When the gas-phase reaction MgCp(OSiMe3) → MgCp + OSiMe3 is calculated with a collision-limit estimate on ωB97M-V//PBE0-D3(BJ) (remark: not checked against measurements), the upper-limit estimate of log10(k∞ / s⁻¹) at T = 200 °C is -35.8, the upper-limit estimate of log10(k∞ / s⁻¹) at T = 300 °C is -26.3 and the upper-limit estimate of log10(k∞ / s⁻¹) at T = 400 °C is -19.7. We ran PBEsol on r2SCAN geometries on a Zn atom occupying a C lattice site (Zn(C)) in Mo2C in No. 60 (remark: not checked against measurements) and found that its Zn impurity formation energy, referenced to bulk Zn and diamond is 4.98 eV. We ran r2SCAN ΔSCF on an O atom (neighbours Ga at 1.80 Å (which has 4 O), Ga at 1.86 Å (5 O), In at 2.33 Å (6 O); 2.6 Å from the defect) at an O vacancy (charge 0; the missing O was bonded to 3 Ga; nearest metals Ga at 1.6 Å, Ga at 2.0 Å, Ga at 2.1 Å, In at 3.3 Å and Ga at 3.4 Å) in amorphous In-Ga oxide (In:Ga = 1:2) (remark: not checked against measurements; a learned potential made the glass; includes a lasting rearrangement of the glass) and found that its O 1s chemical shift in binding energy, referenced to the average of all O sites in the defect-free film is -0.32 eV. We ran PW6B95-D3(BJ)//ωB97X-D3(BJ) on the product complex for the gas-phase ligand-exchange reaction AlF3 + Ga(CH3)3 → Al(CH3)F2 + Ga(CH3)2F (2S+1 = 1) (remark: not checked against measurements) and found that its relative enthalpy at 298 K (vs. separated reactants) is -162.8 kJ mol⁻¹. When a substitutional W impurity (W(C)) in cubic diamond (C) (charge -1, spin 1/2, about D2d symmetry, nucleus: C with 4 C at 1.50 to 1.56 Å, 2.6 Å from the atom with the most spin, mean of 8 alike) is calculated with DD-PBE0 on HSE06 geometries, the A_iso(¹³C) is 11.8 MHz, the anisotropic ¹³C HFC A_aniso (A∥ = A_iso + 2A_aniso) is 1.27 MHz and the spin density integrated over the atom's Voronoi cell is 0.010 electrons. When an ordered monolayer of the thiol C4H10S (R-SH → RS* + ½ H2, R = butyl) on pristine (110) facet of Cu (3.72 molecules/nm², 1 per cell) is calculated with rev-vdW-DF2 (remark: this kind of calculation missed its lab check; without the metal adatoms that real thiolates bind; such changes were mostly too negative; a thicker slab binds a little more weakly), the work function change upon coating is -0.78 eV. We ran HSE06 on r2SCAN geometries on an O atom (bonded to 3 In; 3.05 Å from the defect) at an O vacancy holding one H (charge +1; as H on metal; the missing O was bonded to 3 In and 1 Ga; nearest metals Ga at 1.9 Å, In at 2.3 Å, In at 2.5 Å, In at 2.8 Å and In at 3.5 Å) in amorphous phase of In-Ga-Zn-O with 10:1:1 cation stoichiometry (remark: such values missed their lab check; a learned potential made the glass) and found that its C_Q(¹⁷O) is 6.45 MHz. We ran r2SCAN+rVV10 on a wurtzite-phase Al0.67Sc0.33N(0001) layer between two molybdenum (110) contacts held at the same potential (8 cation planes thick, ordered alloy with zigzag chains of the rarer cation, bcc Mo strained to fit the film, abrupt single-domain model, with Ru in place of the metal of the electrode's first plane at its top interface, polarized away from the top interface, at the interface that the polarization points toward) (remark: not checked against measurements; an electrode reconstructed) and found that its interfacial Sc–Mo contact density (Sc in the film, Mo in the electrode) is 15.7 per nm², its minimum Sc(film)–Mo(electrode) interatomic distance d_min is 2.78 Å and its mean interfacial bond length between film Sc and electrode Mo is 3.44 Å.